Q: What does BLYP give for C substituting for P (C_P) (next to 4 Ga) in Ga3AlP4 (P-4m2) (site fraction 1/16)?
A: The calculated maximum gap around the Fermi energy is 1.651 eV and the calculated ε(lowest unoccupied) − ε(highest occupied) is 0.000 eV.

Task: estimate the HSE06 result for F substituting for O (F_O) (site 2 of 6) in La3YO6 (P3m1) (5.56% F substitution) (remark: doubtful: the moment doesn't fit the electron count, so bands are partly filled on this k-mesh).
Answer: calculated maximum gap around the Fermi energy 5.047 eV, calculated ε(lowest unoccupied) − ε(highest occupied) 0.000 eV, M_tot per cell 0.500 μB and largest on-site spin moment 0.034 μB